DFT-r2SCAN run on InPbCsCl₆ (space group P312), -2.4% uniaxial strain parallel to [112̄0] finished: calculated electronic band gap = 3.90 eV
DFT-HSE06 run on BeZn5S6 (space group P3m1) finished: calculated electronic band gap = 3.63 eV
HISS run on Ti2Te (space group P63/mmc), on the lattice of Pt2Te finished: calculated electronic band gap = 0.00 eV
MS0 run on WRu3N4 (space group P3m1) finished: calculated electronic band gap = 0.00 eV
SCAN run on NbMoPd (space group P4/nmm) finished: calculated electronic band gap = 0.00 eV
vdW-DF-cx run on Cu₂RuZr (space group P4/mmm) finished: calculated electronic band gap = 0.00 eV
DFT-HSE06 run on Ni₅SiAs (space group P4/mmm), same cell size and shape as Ni₅GaAs finished: calculated electronic band gap = 0.00 eV
DFT-PBEsol run on Ga₂MnTi (space group P4/mmm) finished: calculated electronic band gap = 0.00 eV
DD-RSH-CAM run on TaInO₄ (space group Cmmm) finished: calculated electronic band gap = 5.11 eV
HSE12 run on ZnInAlSeTe3 (space group P1) finished: calculated electronic band gap = 2.40 eV
DFT-HSE06 run on CuTiSc (space group P4/nmm) finished: calculated electronic band gap = 0.00 eV
evGW@r2SCAN run on ZnHgTe₂ (space group P4̄m2), -1.5% equibiaxial strain in (001) finished: calculated electronic band gap = 0.96 eV